Crystal	Space group	Case	Method	Remark	Result
rutile tin(IV) oxide	P4₂/mnm	substitutional Y impurity at the Sn site (YSn), charge 0, spin 1/2, about Cs symmetry, nucleus: O with 3 Sn at 2.06 to 2.10 Å, 2.84 Å from the atom with the most spin, mean of 2 alike	r²SCAN on HSE06 geometries	in a test radical the isotropic part was over 25% off the all-electron value	isotropic ¹⁷O hyperfine coupling a -4.21 MHz; axial ¹⁷O hyperfine coupling b (A∥ = a + 2b) -6.98 MHz
wurtzite ZnO	P63mc	Ag on Zn's site next to Na on Zn's site, charge 0, spin 1, about Cs symmetry, nucleus: O with 3 Zn at 1.99 to 2.02 Å and 1 Ag at 2.10 Å, 2.1 Å from the atom with the most spin, mean of 2 alike	DD-PBE0 on HSE06 geometries	-	isotropic ¹⁷O hyperfine coupling a -23.3 MHz; axial ¹⁷O hyperfine coupling b (A∥ = a + 2b) -27.4 MHz; quadrupole coupling eQVzz/h of ¹⁷O -6.04 MHz; net spin on the atom (in its Voronoi cell) 0.350 electrons
baddeleyite-type hafnium(IV) oxide	-	substitutional Zr impurity at the Hf site paired with a substitutional N impurity at the O site (ZrHf–NO), charge 0, spin 1/2, on the O site with 3 Hf at a mean 2.08 Å, about C1 symmetry, nucleus: O with 3 Hf at 2.04 to 2.14 Å, 2.8 Å from the atom with the most spin	r²SCAN on HSE06 geometries	this charge is never the stable one; in a test radical the isotropic part was over 25% off the all-electron value	isotropic ¹⁷O hyperfine coupling a -10.8 MHz; axial ¹⁷O hyperfine coupling b (A∥ = a + 2b) -6.03 MHz
HfSiO₄ (hafnium(IV) silicate)	I4₁/amd	substitutional Fe impurity at the Hf site (FeHf), charge +1, spin 7/2, about C1 symmetry, nucleus: O with 1 Si at 1.66 Å and 1 Hf at 2.13 Å, 2.82 Å from the atom with the most spin	DD-PBE0 on HSE06 geometries	-	isotropic ¹⁷O hyperfine coupling a -7.18 MHz; axial ¹⁷O hyperfine coupling b (A∥ = a + 2b) -16.5 MHz; quadrupole coupling eQVzz/h of ¹⁷O -12.1 MHz; net spin on the atom (in its Voronoi cell) 0.720 electrons
β-Ga2O3	C2/m	Cd on Ga's site, charge +1, spin 1, on the Ga site with 6 O at a mean 2.00 Å, about Cs symmetry, nucleus: O with 2 Ga at 1.83 Å and 1 Cd at 2.06 Å, 3.14 Å from the atom with the most spin	DD-PBE0 on HSE06 geometries	-	isotropic ¹⁷O hyperfine coupling a -23.0 MHz; axial ¹⁷O hyperfine coupling b (A∥ = a + 2b) -13.0 MHz; quadrupole coupling eQVzz/h of ¹⁷O 7.96 MHz; net spin on the atom (in its Voronoi cell) 0.152 electrons
m-zirconium(IV) oxide	-	substitutional Sc impurity at the Zr site paired with a substitutional Ga impurity at the Zr site (ScZr–GaZr), charge -1, spin 1/2, about C1 symmetry, nucleus: O with 3 Zr at 2.05 to 2.20 Å, 2.73 Å from the atom with the most spin	r²SCAN on HSE06 geometries	this charge is never the stable one; in a test radical the isotropic part was over 25% off the all-electron value	isotropic ¹⁷O hyperfine coupling a -12.8 MHz; axial ¹⁷O hyperfine coupling b (A∥ = a + 2b) -9.92 MHz
InGaZnO₄ (indium gallium zinc oxide)	P2/m	Zn on the Ga site paired with a substitutional W impurity at the In site (ZnGa–WIn), Ga and Zn ordered in rows, charge +1, spin 1/2, on the In site with 6 O at a mean 2.19 Å, about C1 symmetry, nucleus: O with 1 W at 1.99 Å, 1 Zn at 2.07 Å and 2 In at 2.23 Å, 1.99 Å from the atom with the most spin	DFT-HSE06	-	isotropic ¹⁷O hyperfine coupling a -1.99 MHz; axial ¹⁷O hyperfine coupling b (A∥ = a + 2b) -6.06 MHz; quadrupole coupling eQVzz/h of ¹⁷O 1.27 MHz; field-gradient asymmetry η 0.48; net spin on the atom (in its Voronoi cell) 0.046 electrons; net p spin on the atom (in its PAW sphere) 0.014 electrons
rock salt magnesium monoxide	-	substitutional N impurity at the O site paired with a substitutional Li impurity at the Mg site (NO–LiMg), charge 0, spin 1, about C2v symmetry, nucleus: O with 6 Mg at 2.09 to 2.13 Å, 2.96 Å from the atom with the most spin, mean of 4 alike	DD-PBE0 on HSE06 geometries	-	isotropic ¹⁷O hyperfine coupling a -2.55 MHz; axial ¹⁷O hyperfine coupling b (A∥ = a + 2b) -2.59 MHz; net spin on the atom (in its Voronoi cell) 0.025 electrons
anatase titanium(IV) oxide	-	substitutional Y impurity at the Ti site paired with a substitutional Al impurity at the Ti site (YTi–AlTi), charge -1, spin 1/2, about Cs symmetry, nucleus: O with 1 Al at 2.03 Å, 1 Ti at 2.16 Å and 1 Y at 2.34 Å, with the most spin	PBEsol on HSE06 geometries	this charge is never the stable one	isotropic ¹⁷O hyperfine coupling a -28.2 MHz; axial ¹⁷O hyperfine coupling b (A∥ = a + 2b) -105 MHz; quadrupole coupling eQVzz/h of ¹⁷O -11.3 MHz; net spin on the atom (in its Voronoi cell) 0.727 electrons
α-Al2O3	R-3c	Ge on Al's site next to Hf on Al's site, charge +1, spin 1/2, about C3 symmetry, nucleus: O with 4 Al at 1.86 to 1.98 Å, 4.91 Å from the atom with the most spin, mean of 3 alike	r²SCAN on HSE06 geometries	this charge is never the stable one; in a test radical the isotropic part was over 25% off the all-electron value	isotropic ¹⁷O hyperfine coupling a -4.24 MHz; axial ¹⁷O hyperfine coupling b (A∥ = a + 2b) -0.95 MHz
hexagonal lanthanum sesquioxide	P3̄m1	O self-interstitial paired with a substitutional Si impurity at the La site (Oᵢ–Si_La), charge 0, spin 1/2, about C1 symmetry, nucleus: O with 1 O at 2.20 Å and 5 La at 2.49 to 2.84 Å, with the most spin	PBEsol on HSE06 geometries	this charge is never the stable one	isotropic ¹⁷O hyperfine coupling a -60.4 MHz; axial ¹⁷O hyperfine coupling b (A∥ = a + 2b) -69.6 MHz; quadrupole coupling eQVzz/h of ¹⁷O -6.87 MHz; net spin on the atom (in its Voronoi cell) 0.470 electrons
HfZrO4	Pc	N on O's site next to Ta on Hf's site, polar orthorhombic phase, Hf and Zr in alternate (001) planes, charge +1, spin 1/2, on the O site with 2 Hf and 1 Zr at a mean 2.11 Å, about C1 symmetry, nucleus: O with 1 Ta at 2.15 Å, 2 Zr at 2.17 to 2.31 Å, 1 Hf at 2.18 Å and 1 O at 2.46 Å, 2.63 Å from the atom with the most spin	r²SCAN on HSE06 geometries	this charge is never the stable one; in a test radical the isotropic part was over 25% off the all-electron value	isotropic ¹⁷O hyperfine coupling a -20.6 MHz; axial ¹⁷O hyperfine coupling b (A∥ = a + 2b) -7.95 MHz